{"formula": "trigonal LiNbO3", "case": "Ce(Li)", "xc": "DD-RSH-CAM", "remark": "this charge state isn't settled", "distance from the Ce atom to its nearest neighbour, O (charge +4) [Å]": 2.12, "displacement of the Ce atom from the lattice site (charge +4) [Å]": 0.44, "distance from the Ce atom to its nearest neighbour, O (charge +3) [Å]": 2.13, "displacement of the Ce atom from the lattice site (charge +3) [Å]": 0.42, "distance from the Ce atom to its nearest neighbour, O (charge +2) [Å]": 2.24, "displacement of the Ce atom from the lattice site (charge +2) [Å]": 0.51}
{"formula": "sinoite (Si2ON2)", "case": "Ce(Si)", "xc": "DD-RSH-CAM", "distance from the Ce atom to its nearest neighbour, O (charge 0) [Å]": 2.01, "displacement of the Ce atom from the lattice site (charge 0) [Å]": 0.49, "distance from the Ce atom to its nearest neighbour, O (charge -1) [Å]": 2.12, "displacement of the Ce atom from the lattice site (charge -1) [Å]": 0.79, "distance from the Ce atom to its nearest neighbour, N (charge -2) [Å]": 2.26, "displacement of the Ce atom from the lattice site (charge -2) [Å]": 0.75}
{"formula": "HfZrO4", "sg": "P21, #4", "case": "Ce(Zr), ordered alloy", "xc": "r²SCAN", "remark": "this charge state isn't settled", "distance from the Ce atom to its nearest neighbour, O (charge +1) [Å]": 2.12, "displacement of the Ce atom from the lattice site (charge +1) [Å]": 0.10}